tetragonal ThAu2Si2(100) slab in I4/mmm, tetragonal, t_film = 8.6 Å by LDA -> work function Φ 4.58 eV
Mn2Co3Ge in P-3m1 by GAM -> magnetic moment 1.57 μB/atom
monoclinic FrK2AgAu2Bi2 in C2/m, monoclinic by r2SCAN (remark: doubtful) -> hole effective mass m_h* harmonically averaged over directions 0.354 m_0
monoclinic K3NaZn2Sn2 in Pm, monoclinic, neutral potassium vacancy (site 2 of 3), 32-atom cell, μ_i = μ_i(pure element) by r2SCAN -> E_f 1.35 eV